Computed values

When interstitial H in KSc2F7 (Cmmm) is calculated with DD-RSH-CAM, the transition level above valence band (+1/-1) is 8.88 eV and the transition level below conduction band (+1/-1) is 4.05 eV.
We ran DD-RSH-CAM on N on Cd's site in CdCN2 (R-3m) and found that its transition level above valence band (+1/-1) is 0.79 eV and its transition level below conduction band (+1/-1) is 3.78 eV.
When As_Te in In2TeSe4 (I4/m) is calculated with r2SCAN+rVV10 with HSE06 band edges, the transition level above valence band (+1/0) is 0.63 eV, the transition level below conduction band (+1/0) is 1.42 eV, the transition level above valence band (0/-1) is 1.49 eV and the transition level below conduction band (0/-1) is 0.56 eV.
We ran HSE06 hybrid DFT on Be on Ga's site next to Be on Ga's site in beta-Ga2O3 (C2/m) and found that its transition level above valence band (0/-1) is 1.17 eV, its transition level below conduction band (0/-1) is 3.01 eV, its transition level above valence band (-1/-2) is 1.60 eV and its transition level below conduction band (-1/-2) is 2.59 eV.